Simulation summary

Crystal & Space group & System & Method & ΔH$_{f}$ [eV atom⁻¹] \\
\hline
Ca4Mg3Cd & Im-3m & - & GGA-PBEsol & -0.15 \\
InTlHf$_{2}$Sc$_{4}$ & P4/mmm & (3,3) superlattice & r²SCAN & -0.23 \\